formula & space group & system & method & remark & electron work function [eV] \\
\hline
Hf$_{4}$C$_{3}$ (10$\bar{1}$1) & R$\bar{3}$m & 8.5 Å film & DFT (r2SCAN) & - & 4.28 \\
HfS3SeTa & - & 2D form & BEEF-vdW & doubtful & 5.37 \\
RbCuF$_{3}$ (100) & I4/mcm & 11.8 Å film & DFT (r2SCAN) & - & 6.04 \\
MgAuSb & F-43m & (110) surface, 6.8 Å film & DFT (r2SCAN) & - & 4.32 \\